First-principles data

compound & symmetry & case & theory & remark & result \\
\hline
Co3PdNi4 & Cm & - & optPBE-vdW & - & density of states N(E) averaged over approximately E$_{F}$ ± 0.2 eV 1.163 states/eV per atom; spin polarisation of the electronic states near the Fermi level -74.03 %; maximum site-projected spin moment 1.702 μ_B \\
intermetallic Ti$_{2}$Fe$_{3}$Co$_{2}$ & Cm & - & r2SCAN & doubtful & density of states N(E) averaged over approximately E$_{F}$ ± 0.2 eV 0.568 states/eV per atom; spin polarisation of the electronic states near the Fermi level -15.91 %; maximum site-projected spin moment 2.782 μ_B \\
Ge$_{2}$S$_{3}$Te & - & two-dimensional (2D) nanosheet & SCAN+rVV10 & - & density of states N(E) averaged over approximately E$_{F}$ ± 0.2 eV 0.216 states/eV per atom \\
ZrAl3-type Pd$_{3}$In & I4/mmm & +1.5% strain applied along the [001] axis & r2SCAN & doubtful: the average over energy may be far from the value at the Fermi level itself, and can even change the other way & density of states N(E) averaged over approximately E$_{F}$ ± 0.2 eV 0.364 states/eV per atom \\
intermetallic NiPtSn$_{8}$ & C222 & - & PBEsol & - & density of states N(E) averaged over approximately E$_{F}$ ± 0.2 eV 0.367 states/eV per atom \\
intermetallic Ti$_{5}$WMn$_{4}$ & P4/mmm & at a pressure of 12 GPa & LDA & - & density of states N(E) averaged over approximately E$_{F}$ ± 0.2 eV 1.060 states/eV per atom \\
hafnium silicide Hf$_{8}$Si & I4/mmm & - & LDA & - & density of states N(E) averaged over approximately E$_{F}$ ± 0.2 eV 0.809 states/eV per atom \\
B2 PdAl & Pm-3m & +1.6% biaxial strain in the (001) plane, other dimensions held & HSE06 & - & density of states N(E) averaged over approximately E$_{F}$ ± 0.2 eV 0.263 states/eV per atom; mean Fermi velocity ⟨v$_{F}$⟩ 12.69 10⁵ m/s; E(ε) − E(0) 8.033 meV/atom; mean in-plane stress (negative in compression) 5.287 GPa \\
intermetallic NbIr$_{3}$ & P6$_{3}$/mmc & - & HISS+SOC & - & density of states N(E) averaged over approximately E$_{F}$ ± 0.2 eV 0.247 states/eV per atom \\
intermetallic Sr$_{2}$PtCu & P6$_{3}$/mmc & ε$_{biax}$ = +3% in the (0001) plane & LDA & - & density of states N(E) averaged over approximately E$_{F}$ ± 0.2 eV 0.675 states/eV per atom \\
Sb$_{3}$Se$_{4}$ & R$\bar{3}$m & - & rev-vdW-DF2 & - & density of states N(E) averaged over approximately E$_{F}$ ± 0.2 eV 0.452 states/eV per atom \\
intermetallic SmMn$_{2}$Sn$_{2}$ & I4/mmm & - & PBEsol+U & - & density of states N(E) averaged over approximately E$_{F}$ ± 0.2 eV 1.405 states/eV per atom; spin polarisation of the electronic states near the Fermi level 46.51 %; maximum site-projected spin moment 5.210 μ_B \\
strontium lanthanum zinc silicide SrLaZn$_{2}$Si$_{2}$ & P$\bar{3}$m1 & ε$_{biax}$ = +0.75% in the (0001) plane & BLYP & - & density of states N(E) averaged over approximately E$_{F}$ ± 0.2 eV 0.405 states/eV per atom; E(ε) − E(0) 1.227 meV/atom; mean in-plane stress (negative in compression) 1.038 GPa \\
intermetallic IrRu$_{8}$ & I4/mmm & - & AM05 & - & density of states N(E) averaged over approximately E$_{F}$ ± 0.2 eV 1.031 states/eV per atom \\
intermetallic Ti$_{2}$TaAl$_{3}$ & Cmmm & - & LDA & - & density of states N(E) averaged over approximately E$_{F}$ ± 0.2 eV 0.690 states/eV per atom \\
lutetium scandium manganese carbide LuScMn$_{4}$C$_{4}$ & F222 & ε$_{biax}$ = +2.4% in the (001) plane & HSE06 & - & density of states N(E) averaged over approximately E$_{F}$ ± 0.2 eV 0.309 states/eV per atom; E(ε) − E(0) 14.68 meV/atom; mean in-plane stress (negative in compression) 9.118 GPa \\
Hf$_{2}$MoSe$_{3}$Te$_{3}$ & P3m1 & - & LDA & - & density of states N(E) averaged over approximately E$_{F}$ ± 0.2 eV 0.302 states/eV per atom \\
niobium sulfide NbS$_{2}$ & R$\bar{3}$m & - & r2SCAN+rVV10 & - & density of states N(E) averaged over approximately E$_{F}$ ± 0.2 eV 0.613 states/eV per atom; mean Fermi velocity ⟨v$_{F}$⟩ 4.390 10⁵ m/s \\
intermetallic AgSn & P6/mmm & - & SCAN+rVV10 & doubtful & density of states N(E) averaged over approximately E$_{F}$ ± 0.2 eV 0.404 states/eV per atom \\
intermetallic RhTi$_{7}$ & Fm$\bar{3}$m & - & vdW-DF2 & doubtful: the average over energy may be far from the value at the Fermi level itself, and can even change the other way & density of states N(E) averaged over approximately E$_{F}$ ± 0.2 eV 1.784 states/eV per atom \\
intermetallic Ga$_{2}$Mg$_{5}$Bi & I4/mmm & - & LDA & - & density of states N(E) averaged over approximately E$_{F}$ ± 0.2 eV 0.404 states/eV per atom \\
Hf$_{3}$ZrO$_{2}$Te$_{2}$ & P3m1 & - & LDA & - & density of states N(E) averaged over approximately E$_{F}$ ± 0.2 eV 0.583 states/eV per atom \\
palladium telluride PdTe & Fm$\bar{3}$m & ε$_{biax}$ = +1.5% in the (001) plane & WC & - & density of states N(E) averaged over approximately E$_{F}$ ± 0.2 eV 0.628 states/eV per atom; mean Fermi velocity ⟨v$_{F}$⟩ 9.318 10⁵ m/s; E(ε) − E(0) 6.598 meV/atom; mean in-plane stress (negative in compression) 3.411 GPa \\
RhCuAl6 & P-6m2 & - & r2SCAN & - & density of states N(E) averaged over approximately E$_{F}$ ± 0.2 eV 0.319 states/eV per atom \\